First-principles data

AM05 predicts that CaSeF in C2/m, #12 has a CBM effective mass of 0.77 mₑ.
r2SCAN+D3(BJ) gives SnPt₂SSe₅ in P3m1, #156 a unit-cell parameter a of 3.731 Å, a lattice constant c of 16.70 Å, a theoretical density of 7.722 g/cc, an avg. NN distance r_NN of 2.550 Å, a distance from tin to the closest atom in its first coordination shell of 2.597 Å and a distance from Sn to its farthest first-shell neighbor of 2.684 Å.